Formula & Symmetry & System & Functional & Remark & Highest phonon wavenumber at q = 0 (without LO–TO splitting) [1/cm] \\
\hline
Sr2Nb2Se7 & Cmc21 & - & r²SCAN & without LO-TO splitting & 328 \\
GaAlP2 & P-4m2 & - & r²SCAN & without LO-TO splitting & 440 \\
V$_{2}$Rh$_{3}$ & Immm & external pressure of 12 GPa & HSE & without LO-TO splitting & 307 \\
ScAuS$_{2}$ & R$\bar{3}$m & - & PET-MAD-S 1.6 (machine-learned potential) & without LO-TO splitting & 418 \\
MoInO4 & Cmmm & - & HSE & without LO-TO splitting & 821 \\
V$_{2}$Nb$_{2}$CN$_{3}$ & Pmm2 & - & PET-OMat-S (machine-learned potential) & without LO-TO splitting & 630 \\
Si3GeSn2 & P3m1 & - & DFT-LDA & without LO-TO splitting & 465 \\
SrMgZnGa$_{2}$ & I$\bar{4}$m2 & under biaxial strain of +1.5% in the (110) plane, other dimensions fixed & HSE & without LO-TO splitting & 228 \\
NiAg$_{3}$ & P4/mmm & - & PET-OMat-S (machine-learned potential) & without LO-TO splitting & 204 \\
GaTaO$_{4}$ & C2/m & - & GGA-PBEsol & without LO-TO splitting & 922 \\
OsSb$_{4}$ & C222$_{1}$ & - & PET-OMat-S (machine-learned potential) & without LO-TO splitting & 201 \\
Cd$_{3}$HgO$_{4}$ & Pm$\bar{3}$m & - & GGA-PBEsol & without LO-TO splitting & 362 \\